Calculations on Y5ThN6 (C2/m, #12) with r²SCAN yield a K0 of 171 GPa. Calculations on LuRh2Tl (Fm-3m, #225) with r²SCAN yield a K0 of 150 GPa.